In2ScYN4 (space group R-3m, #166), at 10 GPa / DFT (PBEsol) / a 3.276 Å / unit-cell parameter c 30.94 Å / volumetric mass density 7.266 g/cm^3 / mean nearest-neighbor separation 2.277 Å / min. N–1NN distance 2.232 Å / longest N bond length in the first coordination shell 2.320 Å
Lu4Al3N7 (space group R3m) / r2SCAN meta-GGA / θD from the mean sound velocity 547.8 K
CaPo (space group Fm-3m) / DD-PBE0 / theoretical band-gap energy 2.18 eV
Be2Ca3BaN4 (space group Amm2, #38) / DFT (PBEsol) / E_f -0.88 eV per atom